With LDA, we obtain for Ba$_{4}$Tl$_{3}$InBi$_{3}$As (Cm, monoclinic) (remark: doubtful: it includes the strain energy of another functional's geometry) a mixing enthalpy with respect to Cm Ba$_{4}$Tl$_{3}$InAs$_{4}$ and Cm Ba$_{4}$Tl$_{3}$InBi$_{4}$ of 9.157 meV per atom.